When V_Pt (q = 0) in PtHg₂GaPb₂ (space group R3̄m, No. 166) (24-atom simulation cell, with respect to the elemental phases) is calculated with LDA (remark: doubtful: it includes the strain energy of another functional's geometry), the formation energy is 1.06 eV.